First-principles data

IrNV2 in R-3m, rhombohedral
functional: DFT (r2SCAN)
plasma frequency: 5.67 eV
rms Fermi velocity: 5.26 ×10⁵ m/s
resistivity times mean free path: 8.41 ×10⁻¹⁶ Ω m²
lowest plasma frequency: 3.85 eV
highest plasma frequency: 6.39 eV
resistivity times mean free path along best axis: 6.73 ×10⁻¹⁶ Ω m²

GeHfTe in P4/nmm, tetragonal
functional: DFT (r2SCAN)
bulk modulus: 40 GPa

Br2S2TbTm in Pmm2, orthorhombic
functional: r²SCAN+rVV10 shifted to the HSE06 gap
refractive index at long wavelengths: 2.12
electronic permittivity: 4.50
refractive index at 589 nm: 2.20
birefringence at long wavelengths: 0.115
birefringence at 589 nm: 0.151
Abbe number: 18

C4H4AgN3O2 in Pca21
functional: r²SCAN+rVV10
elastic constant (C11): 21.2 GPa
elastic constant (C12): 14.6 GPa
elastic constant (C13): 24.0 GPa
elastic constant (C22): 117 GPa
elastic constant (C23): 23.4 GPa
elastic constant (C33): 40.0 GPa